{"formula": "α-cristobalite SiO2", "sg": "P41212", "case": "(001) surface, 5.3 Å film", "xc": "r²SCAN", "electron affinity [eV]": 4.37, "experimental value": "SiO2 (amorphous): electron affinity = 0.9 eV (300 K, approximate)"}
{"formula": "zinc-blende CdTe", "sg": "F-43m", "case": "(110) surface, 11.7 Å film", "xc": "LAK", "electron affinity [eV]": 3.81, "experimental value": "CdTe (zinc blende, F-43m): electron affinity = 4.28 eV (300 K)"}
{"formula": "Mg4SeTe3", "sg": "Cm", "case": "(010) surface, 4.5 Å film", "xc": "LDA", "electron affinity [eV]": 3.15}
{"formula": "BaCO3", "sg": "Pnma", "case": "(001) face, 17.8 Å thick film", "xc": "LDA", "electron affinity [eV]": 0.73}
{"formula": "Ga2AlPAs2", "sg": "I-4m2", "case": "(100) face, 4.0 Å thick film", "xc": "HSE06@PBE", "electron affinity [eV]": 3.41}
{"formula": "CdO (cadmium oxide)", "case": "film with its surfaces parallel to the (110) planes, approximately 14 Å thick", "xc": "HSE06@PBE", "electron affinity [eV]": 5.79}
{"formula": "Ti3O5 (titanium oxide)", "sg": "Cmcm", "case": "(001) face, 5.0 Å thick film", "xc": "GGA-PBEsol", "electron affinity [eV]": 3.95}
{"formula": "InP (indium phosphide)", "case": "film with its surfaces parallel to the (110) planes, approximately 12 Å thick", "xc": "BLYP+D3(BJ)", "electron affinity [eV]": 3.44}
{"formula": "InGaZnO4 (indium gallium zinc oxide)", "sg": "R3m", "case": "(11-20) face, 8.3 Å thick film", "xc": "GGA-PBEsol", "electron affinity [eV]": 4.75}
{"formula": "K4HfCS6", "sg": "Imm2", "case": "(010) face, 5.7 Å thick film", "xc": "optB86b-vdW", "electron affinity [eV]": 2.20}
{"formula": "Ga4TeSeS2", "case": "two-dimensional structure", "xc": "GGA-PBEsol", "remark": "doubtful", "electron affinity [eV]": 4.04}
{"formula": "1T-SnS2", "case": "two-dimensional structure, number of layers: 1", "xc": "LDA", "electron affinity [eV]": 5.55, "experimental value": "SnS2 (P-3m1): electron affinity = 4.24 eV"}